[r2SCAN+rVV10] pristine NiSi(010) in the Pnma setting with b as the smallest lattice parameter, surface Si atom (bonded to 4 Ni and Si, and to O of the adsorbate; 0.1 Å above the adsorbate-free surface's top heavy atom; one of 2 alike) beside intact adsorbed Ti(OiPr)4, coverage 0.44 per nm² (remark: the thin slab distorts; the surface is metastable, as it has a lower form; partly dissociated, with a bond stretched by over 18%): Si-Ni bond length (min) = 2.27 Å, longest Si-Ni bond distance = 2.41 Å, Si–Si bond length = 2.46 Å, d(Si–O_ads) = 1.76 Å